DFT results

Q: What does r2SCAN meta-GGA give for a (10-10)-oriented Rh2Co surface [P-3m1] (4.6 Å film)?
A: The work function Φ is 4.71 eV.

Q: What does DFT (PBEsol) give for a (100)-oriented Si4CGe3 surface [I-42m] (5.2 Å film) (remark: doubtful)?
A: The work function Φ is 4.66 eV.

Q: What does BEEF-vdW give for a (010)-oriented Cu2I3 surface [Cc] (12.3 Å film)?
A: The work function Φ is 5.97 eV.

Q: What does vdW-DF3-opt1 give for a (11-20)-oriented Rh2Sn3 surface [P63/mmc] (8.3 Å film)?
A: The work function Φ is 4.66 eV.

Q: What does r2SCAN+SOC give for a (110)-oriented Ca5Ag surface [P4/mmm] (8.0 Å film)?
A: The work function Φ is 2.80 eV.

Task: estimate the rMS-RPBEl result for a (110)-oriented film of Pd2InAl (about 9 Å thick, with Zn for the outermost Al).
Answer: work function Φ 4.48 eV

Task: estimate the r2SCAN meta-GGA result for a (001)-oriented WMo2O6 surface [P42/mnm] (4.0 Å film).
Answer: work function Φ 3.35 eV

Q: What does DFT (PBEsol) give for a (110)-oriented C54 titanium digermanide surface (8.6 Å film)?
A: The work function Φ is 4.03 eV.

Q: What does mBEEF give for a (110)-oriented HfFePtAl surface [F-43m] (10.9 Å film)?
A: The work function Φ is 4.54 eV.

Q: What does BLYP give for the (010) surface of Ba2AuCu [Amm2] (9.1 Å film)?
A: The work function Φ is 1.11 eV.

Q: What does vdW-DF-cx give for the (11-20) surface of RhPt3 [R-3m] (5.5 Å film)?
A: The work function Φ is 5.18 eV.

Task: estimate the HSE06 hybrid DFT result for a (11-20)-oriented MoNi2Si3 surface [R3m] (3.7 Å film).
Answer: work function Φ 4.61 eV

Q: What does sX-LDA give for a (100)-oriented CaY2As2 surface [P4/mbm] (11.6 Å film) (remark: doubtful: this k-mesh is coarse for a metal)?
A: The work function Φ is 3.78 eV.

Q: What does DFT (PBEsol) give for a (10-10)-oriented film of Sr2Ag6Sn (about 10 Å thick (on the ordered crystal's own axes), with Au for the outermost Ag)?
A: The work function Φ is 3.08 eV.

Q: What does r2SCAN meta-GGA give for a (11-20)-oriented TaSn2 surface [P6222] (8.9 Å film)?
A: The work function Φ is 4.19 eV.

Task: estimate the HSE06 hybrid DFT result for a (100)-oriented V3W2Mo3 surface [Immm] (6.1 Å film).
Answer: work function Φ 4.12 eV

Task: estimate the HSE06 hybrid DFT result for a (010) film of Sc2PtPdGa4 (about 8 Å thick (on the ordered crystal's own axes), with Al for the outermost Ga).
Answer: work function Φ 4.43 eV

Task: estimate the r2SCAN meta-GGA result for a (100)-oriented La2Ir2Cu surface [Immm] (8.6 Å film).
Answer: work function Φ 2.96 eV

Q: What does HSE06 hybrid DFT give for a (100)-oriented film of TaNb8 (about 10 Å thick, with Cr for the outermost Nb) (remark: doubtful: the result may owe much to the strain of another method's geometry)?
A: The work function Φ is 3.75 eV.

Q: What does optPBE-vdW give for a (110)-oriented Ta2Co2AlSb surface [I-42d] (6.1 Å film)?
A: The work function Φ is 4.48 eV.

Task: estimate the r2SCAN+rVV10 result for the (110) surface of Ni5As2 [Ibam] (10.3 Å film).
Answer: work function Φ 4.66 eV

Q: What does DFT-LDA give for a 2D form of SnZnS2 [P63mc] (4 layers) (remark: doubtful)?
A: The work function Φ is 3.66 eV.

Task: estimate the HSE06 hybrid DFT result for a (100)-oriented film of V5Mo2 (about 9 Å thick ({332} on the underlying cubic axes), with Ta for the outermost V).
Answer: work function Φ 3.55 eV

Q: What does HSE06 hybrid DFT give for the (11-20) surface of Au3Ag2In4 [P3m1] (9.0 Å film)?
A: The work function Φ is 4.31 eV.